Simulation summary

[DFT (PBEsol)] Li₂AgCl₃ in Immm, neutral point defect Fᵢ, 30 atoms per supercell (remark: doubtful): total spin moment per cell = 0.005 μ_B, maximum spin magnetic moment on a single atom = 0.001 μ_B
[PBE+D3(BJ)] (0 1 0) In₂GaP₂As surface in Imm2, 6.2 Å slab: E_vac − E_CBM = 4.6 eV
[MACE-MPA-0 (machine-learned potential)] BaSc₂B₂O₇ in R32: E_form = -3.1 eV atom⁻¹
[rev-vdW-DF2] α-PtO₂ in P-3m1, 2D sheet, 2-layer-thick film: E_vac − E_VBM = 7.2 eV
[r2SCAN+D3(BJ)] Sb₂SeTe₂ in R3m, 2D sheet, 2-layer-thick film (remark: doubtful): E_vac − E_CBM = 4.9 eV
[DFT-LDA] NiCu₂ in Immm: computed band gap = 0.0 eV
[DFT (r2SCAN)] (0001) A7 Sb surface, 11.0 Å slab: electron work function = 4.4 eV [lab value: Sb (rhombohedral, R-3m): work function = 4.55 eV]
[PW91] (0 1 0) La₂CoRuO₆ surface in P2₁/c, 8.6 Å slab: electron work function = 4.0 eV